Calculated properties

## Au4Si (I-42m), -1.5% uniaxial strain along [110]
r2SCAN results
remark: without LO-TO splitting
highest-frequency Γ mode without LO–TO splitting: 317 1/cm